interstitial oxygen near the interface between amorphous Al2O3 and the underlying amorphous SiO2 (located 3.4 Å inside the amorphous Al2O3 layer from interface 1, coordinated by 1 O + 1 Si at charge +1 and by 2 Si at charge -2) was studied in HISS (remark: one site in one model; a metastable level in HSE06; the defect moves or rebonds away from this site; its depth differs with its charge; the same calculation in HSE06 missed its lab check), where its trap energy E_T − E_V for the 0/-1 transition, with respect to the a-Al2O3 valence band equals 3.49 eV.